We ran LDA on the (110) surface of CsRb [Pm-3m] (12.2 Å film) and found that its surface energy is 0.20 J/m². When InAlSn4P2 [P-6m2] is calculated with PBEsol, the volume is 23.4 Å³ per atom. When a (0 0 1)-oriented surface of CoRu [Cmcm] (11.7-Å-thick slab) is calculated with LDA (remark: doubtful: it includes the strain energy of another functional's geometry), the surface energy is 3.55 J/m². We ran LDA on Cs₂PdPt₂Se₄ [Fmmm] and found that its hole mass (harmonic mean over directions) is 0.645 m_e and its energy of mixing from Cs2Pd3Se4 and Cs2Pt3Se4 in the Fmmm structure is -3.411 meV/atom. We ran PBEsol on a (1 1 0)-oriented surface of Nb₂RhGa [Pmmm] (6.9-Å-thick slab) and found that its work function is 4.76 eV. When H₂FeSO₅ [C2/c] is calculated with LDA, the largest spin moment on one atom is 3.553 μB. When a (1 1 0)-oriented surface of ZB indium phosphide (6.3-Å-thick slab) is calculated with r²SCAN (remark: doubtful: it includes the strain energy of another functional's geometry), the surface energy is 0.77 J/m². Measurements on it find a surface energy of 0.86 J/m² ((110) face, fracture surface energy). We ran SevenNet-l3i5 (machine-learned potential) on sodium incorporated on the zirconium sublattice (site 3 of 3) in Hf₃Zr₂Sn [Pmm2] (1 of 8 replaced) and found that its substitution energy is 2.17 eV.